With B3LYP-D4/C-PCM, we obtain for the first transition state in the aqueous cleavage of the Si-O bond of Si(OH)2-O in the ring Si(OH)2O(SiH2O) (a cluster model of strained SiO2) by OH⁻ with N(CH3)4⁺ (3 further explicit waters, etchant at 1 mol/L, its parts already together, associative path; at this point: Si-O forms and 2 H transfers) a length of the Si–O bond to the leaving group of 1.827 Å, a magnitude of the imaginary wavenumber of 904 cm^-1, a r(Si–O, forming) of 1.918 Å and an angle between the incoming and leaving groups at the reaction center of 169 °. Calculations on an O atom (bonded to 2 In and 1 Ga; 2.82 Å from the defect) at an O vacancy (charge 0; the missing O was bonded to 1 In and 2 Ga; nearest metals In at 1.7 Å, Ga at 1.8 Å, Ga at 2.8 Å, Ga at 3.1 Å and In at 3.3 Å) in In-Ga-O in the amorphous phase (In:Ga at. ratio 1:2) with HSE06 on r²SCAN geometries (remark: such values missed their lab check; a learned potential made the glass; includes a lasting rearrangement of the glass) yield a ¹⁷O C_Q of 6.55 MHz. With optB88-vdW//rev-vdW-DF2, we obtain for the reaction SiH4* + F* → SiH3* + HF* on Rh(111) precovered with 11.9 F per nm² (1.01 nm² cell) (remark: the same calculation in rev-vdW-DF2 missed its lab check on clean surfaces' barriers; it may split as it lands; a lower path, on which other bonds change too, may exist) an activation energy Ea (reference: reactants adsorbed separately) of 0.97 eV. Calculations on the reaction 2 Ti(N(CH3)2)2Cl2(g) + 4 SiH2I2(g) → TiSi2(s) + TiCl4(g) + 2 SiI4(g) + 4 CH3NCH2(g) + 6 H2(g) with rev-vdW-DF2 (remark: this method missed its lab check, putting depositions too far uphill) yield a ZPE-uncorrected reaction energy (electronic energies only) of 5.48 eV, a Gibbs free energy of reaction at 200 °C and 1 bar partial pressure of each gas of 0.81 eV, a Gibbs free energy of reaction at 300 °C and 1 bar partial pressure of each gas of 0.01 eV and a Gibbs free energy of reaction at 400 °C and 1 bar partial pressure of each gas of -0.80 eV. Calculations on an In atom (neighbours O at 2.09, 2.12, 2.13, 2.20 and 2.23 Å; nearest metal Ga at 3.27 Å) in amorphous mixed oxide of indium, gallium and zinc in the atomic proportions 3:2:1 (defect-free, quenched sample 6) with LAK ΔSCF on r²SCAN geometries (remark: not checked against measurements; a learned potential made the glass) yield an In 3d XPS binding energy shift vs. the mean over In atoms in the defect-free film of 0.22 eV. With DFT-PBEsol, we obtain for antipolar Hf₀.₅Zr₀.₅O₂ (orthorhombic, Pbca, No. 61) with site occupancies of 12.5% Gd (cation) and 6.25% F (anion) (stress-free, one quasi-random Hf14Zr14Gd4O60F4 cell) (remark: not checked against measurements) a shortest pseudocubic lattice parameter of 5.066 Å, a bpc (apc ≤ bpc ≤ cpc) of 5.123 Å and a max(apc, bpc, cpc) of 5.268 Å. With DFT (LDA), we obtain for Y-doped anatase TiO₂ with 1 Y on the Ti sublattice and 1 Li at interstitial sites per 16 f.u. (lowest arrangement found, stress-free, space group P1, the ideal anatase cell's axes a ≤ b) (remark: the same calculation in r2SCAN+rVV10 missed its lab check; the cell is polar, so this may be a frozen ferroelectric's response) a wavenumber of the soft transverse optical phonon polarised along a of 238 cm^-1, a soft-mode frequency (E ∥ b) of 58 cm^-1, a frequency of the soft mode polarized along c of 306 cm^-1, a soft-mode fraction of the ionic dielectric constant along a of 0.51, a proportion of the ionic dielectric response along b arising from the soft phonon of 0.10 and a soft-mode fraction of the ionic dielectric constant along c of 0.18. With r²SCAN molecular dynamics, we obtain for one impact of a neutral 5 eV F atom on monolayer MoS₂ (incident along the normal, aimed at a point 0.1 Å from the highest Mo atom, on a line that passes 1.77 Å from S at the top and 1.80 Å from S at the top, slab at 0 K, depths below the host's highest atom, negative above it) (remark: one trajectory, not a mean) a nearest-neighbor distance of the projectile at t = 1.2 fs of 3.28 Å, a nearest-neighbor distance of the projectile at t = 9.6 fs of 2.77 Å, a nearest-neighbor distance of the projectile at t = 18.1 fs of 2.31 Å, a nearest-neighbor distance of the projectile at t = 27.3 fs of 1.93 Å, a nearest-neighbor distance of the projectile at t = 48.3 fs of 1.90 Å and a nearest-neighbor distance of the projectile at t = 81 fs of 2.15 Å. With HSE06 on r²SCAN geometries, we obtain for silicon-doped α-Ga₂O₃ (R-3c), 3.12% Ga-site substitution, 1.3×10²¹ cm⁻³ (periodic array of neutral dopants, at the undoped r2SCAN lattice, no spin-orbit coupling) (remark: not checked against measurements) a Fermi level position above the CBM of 1.323 eV. Calculations on the defect pair of silicon and off-center chlorine, each replacing one ruthenium atom, in Ru in P6₃/mmc, no. 194 (96-site supercell, 3.16 Å apart, on lattice sites 2.65 Å apart, sharing no host neighbours, Cl beside 3 Ru) with DFT (r2SCAN) yield a closest Cl-Ru contact of 2.31 Å and a distance of the chlorine atom from its nominal lattice position of 0.53 Å. With hybrid DFT (HSE06), we obtain for a substitutional manganese impurity at the silicon site in zinc-blende SiC (3C polytype, charge -1, spin 2, about Cs symmetry, nucleus: C with 3 Si at 1.82 to 1.85 Å and 1 Mn at 2.02 Å, 2.02 Å from the atom with the most spin) a smallest-magnitude principal value of the ¹³C hyperfine tensor of -6.15 MHz, a ¹³C hyperfine tensor eigenvalue with the second-largest absolute value of -8.43 MHz, a largest-magnitude principal component of the carbon-13 HFC tensor of -11.0 MHz and a core spin-polarisation contribution to the ¹³C Fermi contact term of 1.18 MHz. Calculations on an O atom (bonded to 3 In and 1 Ga; 3.13 Å from the defect) at an O vacancy holding one H (charge -1; as H on metal; the missing O was bonded to 2 In and 2 Zn; nearest metals Zn at 1.7 Å, Zn at 1.9 Å, In at 2.4 Å, Zn at 2.5 Å and Ga at 3.2 Å) in amorphous In-Ga-Zn oxide (In:Ga:Zn = 3:1:1) with LAK on r²SCAN geometries (remark: such values missed their lab check; a learned potential made the glass; it may ionize in a larger cell; metals trap two of the electrons, and in HSE06 such forms are almost never as stable as charge +1; includes a lasting rearrangement of the glass; the sign means little, as η is near 1) yield a ¹⁷O C_Q of 2.67 MHz. Calculations on a Ga atom (bonded to 4 O; 3.80 Å from the defect) at an O vacancy (charge 0; the missing O was bonded to 3 Ga; nearest metals Ga at 1.3 Å, Ga at 1.4 Å, Ga at 3.0 Å, Ga at 3.2 Å and Ga at 3.5 Å) in Ga-Zn-O in the amorphous phase (Ga:Zn at. ratio 5:1) with DFT (r2SCAN) (remark: not checked against measurements; a learned potential made the glass; includes a lasting rearrangement of the glass; with the core hole its sign may differ) yield a Ga 1s binding energy shift without final-state effects, relative to the Ga average in the defect-free film of -0.18 eV and a Ga 1s binding energy shift in the initial-state approximation, relative to the same atom without the defect of -0.53 eV. Calculations on a substitutional tin impurity at the phosphorus site in zinc-blende GaP (in its lowest form at each charge) with DFT (r2SCAN) (remark: the spin is unsure; not checked against measurements) yield a (+/0) CTL above the VBM of 0.04 eV, a pressure coefficient of the (+1/0) charge transition level with respect to the valence band edge of -5 meV/GPa and a shift per unit pressure of the (+1/0) trap depth measured from the conduction band edge, EC − ET of -14 meV/GPa. In experiments on GaP (F-43m), the defect level below the conduction band is 0.072 eV (for Sn, donor). Calculations on O₂* dissociation to 2 O* on Si-terminated tetragonal WSi₂(112) in the presence of preadsorbed oxygen (12.9 atoms/nm²) (1.24 nm² cell) with optB88-vdW//rev-vdW-DF2 (remark: not checked against measurements; the surface itself rearranges; the layer rearranges into a higher form than its reference, and a lower one may exist; it may split as it lands; may include a further rebuilding of the surface) yield an energy of reaction with all species adsorbed separately of -4.37 eV. Calculations on an In atom (bonded to 5 O at 2.10 to 2.17 Å) in In-Zn-O in the amorphous phase (In:Zn at. ratio 2:1) (defect-free, quenched sample 5) with DFT (r2SCAN) (remark: such values missed their lab check, which had only other elements; a learned potential made the glass; the sign means little, as η is near 1) yield a ¹¹⁵In quadrupolar coupling constant C_Q of 211 MHz and an EFG asymmetry parameter η of 0.93. Calculations on the reaction Ni(tmeda)Cl2* → Ni(CH3N(CH2)CH2CH2N(CH3)CH3)Cl2* + H* on Al-terminated NiAl(100) (tmeda: tetramethylethylenediamine) with harmonic transition-state theory on optB88-vdW//rev-vdW-DF2 (remark: the same calculation in rev-vdW-DF2 missed its lab check on barriers; the program warned about an electronic state; the barrier may be far too high, as the path may not begin at the reactant's lowest pose; it probably has a faster way to split) yield a log10 of the forward rate constant in s⁻¹ at 200 °C of -0.5, a log10 of the forward rate constant in s⁻¹ at 300 °C of 2.1, a log10 of the forward rate constant in s⁻¹ at 400 °C of 4.0, a log10(k_rev/s⁻¹) at 300 °C, per site at unit coverages of -6.7 and a log10 γ at 300 °C, γ = reaction probability per gas-surface collision of 0.0. With DFT-PBEsol, we obtain for Cd-doped wurtzite ZnS with Cd on 16.7% of cation sites (stress-free, one quasi-random Zn40Cd8S48 cell) (remark: not checked against measurements) a square of the thickness-mode electromechanical coupling factor kt of 0.4 %. Calculations on an interfacial N dangling bond backed by three Ga, with F added, in SiO₂ on the polar faces of Al₀.₂₅Ga₀.₇₅N (1.1 Å into the Al0.25Ga0.75N from interface 2, the N face, (000-1), of Al0.25Ga0.75N against SiO2) with HISS (remark: one site in one model; the site was built around H, so may be tight; a lower structure may be missing; the passivant doesn't stay bonded at the defect; the defect moves or rebonds away from this site; not checked against measurements) yield a F binding energy at fixed charge state q = -1 (free-atom reference, positive = bound) of 2.11 eV, a fluorine binding energy referenced to the isolated atom (Fermi energy at the center of the Al₀.₂₅Ga₀.₇₅N bandgap, positive if favorable) of 2.01 eV and a F binding energy relative to the gas-phase atom (positive when bound, electron chemical potential at the Al₀.₂₅Ga₀.₇₅N CBM) of 3.81 eV. With ωB97M-V/C-PCM//B3LYP-D4, we obtain for the Ge-Ge bond oxidation of Ge(GeH₃)(SiH₃)(OH)-GeH₃ (SiGe cluster model) by peracetic acid in aqueous solution (3 further explicit waters, etchant at 1 mol/L, one-step oxidation) (remark: this method missed its lab check; ωB97M-V's barriers for Ge and SiGe are far above those from measured etch rates) a common logarithm of the transition-state theory (TST) rate per bond per second in 1 molar etchant at 25 °C of -9.4. With r²SCAN+rVV10, we obtain for titanium in an interstitial position in Ge₄Se₃S in P-1, no. 2 (an ordered alloy) (remark: the spin is unsure; a lower state may be missing) a Ti local moment for q = +3 (PAW sphere) of 0.82 μ_B, a Ti local moment for q = +2 (PAW sphere) of 1.19 μ_B, a Ti local moment for q = 0 (PAW sphere) of 1.13 μ_B, a Ti local moment for q = -1 (PAW sphere) of 0.77 μ_B and a Ti local moment for q = -2 (PAW sphere) of 1.21 μ_B. Calculations on a C atom (in CH3Al; bonded to 3 H and Al) of the adsorbed product of the step AlMe2* → AlMe* + Me* (earlier: AlMe3 monomer dissociates at its bond to Me) on pristine tungsten (110) substrate (coverage 0.88 per nm²) with PBEsol ΔSCF on r²SCAN+rVV10 geometries (remark: its lab check passed, but had no case like this; the product may have lower forms; a charge-transfer final state, so the main line may lie higher) yield a binding energy of the C 1s photoemission line (zero at the Fermi level, calibrated using one measured line) of 283.49 eV. Calculations on N_i point defect near the interface of a-SiO₂ on a-InGaZnO₄ (1.8 Å into the amorphous InGaZnO4 from interface 2, bonded to 1 Ga + 2 O at charge +3, bonded to 1 In + 1 O + 1 Si + 1 Zn at charge -1, Fermi level at the VBM of amorphous InGaZnO4, against N2 molecules) with HISS (remark: one site in one model; includes a wider rearrangement of the stack; its depth differs with its charge; not checked against measurements) yield an E^f (q = -1) of 7.08 eV. Calculations on a single Cr atom adsorbed on Al(111) with DFT-PBEsol (remark: the same calculation in r2SCAN+rVV10 missed its lab check on barriers) yield an activation energy for adatom hopping along the easiest direction of 0.021 eV.